r2SCAN gives Cu5Rh3 (#65) a resistivity times mean free path along worst axis of 11.2 ×10⁻¹⁶ Ω m² and a spin polarisation of current of 44 %.
r²SCAN+rVV10 predicts that K2TlPbBr6 (P21/c) has a resistivity times mean free path along worst axis of 65.8 ×10⁻¹⁶ Ω m².
r2SCAN gives Pd5AuSb (P4/mmm) a resistivity times mean free path along worst axis of 11.9 ×10⁻¹⁶ Ω m².
r2SCAN gives Al3CoHf3Si2 (#189) a resistivity times mean free path along worst axis of 22.9 ×10⁻¹⁶ Ω m² and a spin polarisation of current of -13 %.